Calculated properties

| Formula | System | Theory | Remark | Result |
|---|---|---|---|---|
| the aqueous cleavage of the B-O bond of B(OH)2-OSi(OH)3 (a cluster model of borosilicate glass) by NH2O⁻ | 3 further explicit waters, etchant at 1 mol/L, associative path | r2SCAN-D4/SMD//B3LYP-D4 | this method missed its lab check | Gibbs energy of activation at 25 °C taken as the largest increase from the reactants or any preceding minimum 43.5 kJ/mol; log₁₀(k_TST/s⁻¹) per bond (25 °C, [etchant] = 1 M) 5.2 |
| InMe3 adsorbed on β-Si3N4(0001) with 6.0 NH2 and 6.0 NH per nm² | coverage 0.67 per nm², intact | r2SCAN+rVV10 | not checked against measurements | electronic adsorption energy ΔE_ads, exothermic negative -1.08 eV |
| clean ZrN(100) surface | recoil ejection of N from the surface, kick along the outward normal to the N atom, which has 5 N-Zr bonds to the surface and is outermost, 0.84 nm² cell at 0 K | r2SCAN | not checked against measurements | rigid dissociation energy for loss of neutral N (no atoms relaxed) 8.38 eV |
| clean Ru(0001) | reaction Hf(OtBu)4 → Hf(OtBu)3* + OtBu* (Hf(OtBu)4 = tetrakis(tert-butoxo)hafnium) at a full inhibitor layer of butylphosphonic acid (bound by BuPO3H2 → PC4H10O3* + ½ H2; 5.7 per nm²), 1.57 nm² cell, gas at 10 Pa | transition-state theory on optB88-vdW//r2SCAN+rVV10 | not checked against measurements; a surface atom is drawn up, over an unknown barrier; from a constrained structure, not a true saddle; the reference layer relaxed to a lower form; with estimated vibrations | log10[k(250 °C)/s⁻¹] for the adsorbed precursor state reacting -54.5 |